Computed values

According to harmonic transition-state theory on r²SCAN+rVV10//rev-vdW-DF2, the bond scission of adsorbed BHBr that gives BH* and Br* on molybdenum (321) (remark: the same calculation in rev-vdW-DF2 missed its lab check on barriers) has a decadic logarithm of the forward rate coefficient in s⁻¹ at 200 °C of 12.2, a decadic logarithm of the forward rate coefficient in s⁻¹ at 300 °C of 12.3, a decadic logarithm of the forward rate coefficient in s⁻¹ at 400 °C of 12.3 and a log10 of the site-normalized backward rate constant in s⁻¹ at unit coverages, 300 °C of -4.0.